Calculated properties

Task: estimate the LDA result for a 2D slab of ZnIn2S4 (remark: doubtful).
Answer: work function Φ 6.69 eV

Q: What does PBEsol give for a (110) slab of LiAg (thickness t ≈ 13 Å)?
A: The work function Φ is 3.53 eV.

Task: estimate the PBEsol result for SnSi2CGe2(11-20) (P3m1) (t_film = 7.6 Å).
Answer: E_surf 1.15 J m⁻²

Q: What does PBEsol give for In3Cu5O4(100) (P2) (t_film = 9.0 Å)?
A: The electronic density of states near the Fermi level (within about 0.2 eV) is 0.075 states/eV per atom.

Q: What does PBE give for Ge3C (P-4m2)?
A: The electronic density of states near the Fermi level (within about 0.4 eV) is 0.146 states/eV per atom and the ΔH_mix from the Fd-3m end members C and Ge is 535.0 meV/atom.

Task: estimate the PBE+D3(BJ) result for a sheet of 2H-LaBr2 (P63/mmc) (2 layers).
Answer: electronic density of states near the Fermi level (within about 0.2 eV) 1.450 states/eV per atom

Q: What does r2SCAN give for ordered Cd0.5Hg0.25Zn0.25Te (P3m1)?
A: The lattice parameter a is 4.550 Å and the cell parameter along the c axis is 15.01 Å.

Task: estimate the LDA result for B2AsSb(11-20) (R3m) (t_film = 5.3 Å).
Answer: work function Φ 5.50 eV

Q: What does PBE give for As substituting for Sb (next to 3 Ga and 1 In) in InGa2Sb3 (P3m1) (1 in 12)?
A: The lattice parameter a is 4.474 Å, the cell parameter along the c axis is 10.96 Å, the mean distance between the dopant and its 4 nearest neighbours is 2.624 Å and the change in average atomic volume is -1.713 %.

Task: estimate the PBEsol result for AgHgTeI (Pmma).
Answer: computed band gap 1.19 eV

Task: estimate the PBE result for ordered MgGe0.5Si0.5N2 (Pc).
Answer: electron effective mass 0.30 m_e

Task: estimate the PBEsol result for LuTe(11-20) (P63/mmc) (t_film = 10.0 Å).
Answer: work function Φ 3.21 eV

Task: estimate the PBEsol result for the (101) surface of beta-Sn (I41/amd) (22.7 Å film).
Answer: electronic density of states near the Fermi level (within about 0.2 eV) 0.485 states/eV per atom

Task: estimate the PBEsol result for InGa3O6 (R3).
Answer: static dielectric constant κ 15.0

Task: estimate the PBEsol result for Li substituting for Zn in MgZnO2 (R-3m) (1 in 7).
Answer: computed largest Eg near the Fermi energy 2.938 eV and computed E_gap (HOMO-LUMO) 0.000 eV
When Mg0.5Zn0.5O (alloy) is measured, the band gap is 4.5 eV (film).

Q: What does WC give for Mn substituting for Mo in MoCu2Rh (P-6m2) (25% Mn substitution)?
A: The electronic density of states near the Fermi level (within about 0.4 eV) is 0.869 states/eV per atom.